First-principles data

compound	space group	system	functional	remark	highest zone-center phonon [cm⁻¹]
MgRhSi2	P21/m	-	GGA-PBEsol	without LO-TO splitting	440
Mg3Cd3S4Se2	P3m1, trigonal	-	GGA-PBEsol	without LO-TO splitting	365
GaB3N2As2	Pmm2, orthorhombic	-	PET-MAD-S 1.6+D3(BJ) (machine-learned potential)	without LO-TO splitting	1131
NbWRuCu5	Pmm2	-	MACE-MPA-0 (machine-learned potential)	without LO-TO splitting	223
Ba2ZnP2	Cmc2_1, orthorhombic	-	PET-OMAD-S (machine-learned potential)	without LO-TO splitting	280
Hg3SeTe2	I-4m2, tetragonal	at a pressure of 4 GPa	GGA-PBEsol	without LO-TO splitting	172
Fe5PtNi6	Immm	-	SevenNet-l3i5 (machine-learned potential)	without LO-TO splitting	268
Ir3Ni4	Imm2, orthorhombic	-	SevenNet-0 (machine-learned potential)	without LO-TO splitting	241
CrAg3	Pm-3m, cubic	-	GGA-PBEsol	without LO-TO splitting	197
C22H2F10O2Se3	P-1, triclinic	-	SevenNet-l3i5+D3(BJ) (machine-learned potential)	without LO-TO splitting	3168
Ag2CuBi3	P3m1, trigonal	-	PET-MAD-S 1.6 (machine-learned potential)	doubtful: it relaxed to a cell whose proportions differ from the given one's by over 8%; without LO-TO splitting	193
C10H10Cl4N2Pt	C2/m, monoclinic	at a pressure of 2 GPa	rVV10	without LO-TO splitting	3168